DFT results

| Compound | Symmetry | Case | Functional | Result |
|---|---|---|---|---|
| Ti3Sn | #221 | - | AM05 | calculated band gap 0.0 eV |
| SrNiPtGe | P2/m | 1 + 1 superlattice | PET-OMat-S (machine-learned potential) | energy of formation -0.6 eV/atom |
| HfZrSiGeSe8 | #82 | 1/1 superlattice | vdW-DF-C09 | calculated band gap 0.0 eV |
| ZrTl6 | #225 | - | r2SCAN | lattice constant a 9.239 Å; density 11.10 g/cm³; mean distance to the nearest neighbour 3.267 Å; mean distance from Tl to its 10 nearest neighbours 3.267 Å |